Crystal; System; Functional; Remark; Oxygen-17 quadrupolar coupling C_Q [MHz]; Quadrupolar asymmetry parameter η_Q
amorphous InGaZnO4 of low density (5.24 g/cm³); "O atom (bonded to 4 In; 2.99 Å from the defect) at an O vacancy holding two H (charge 0; as two H on metals; the missing O was bonded to 2 In and 1 Ga; nearest metals Ga at 1.8 Å, In at 2.3 Å, In at 2.4 Å, Ga at 3.2 Å and Ga at 3.4 Å)"; DFT-r2SCAN; "such values missed their lab check; a learned potential made the glass"; 3.24; 0.66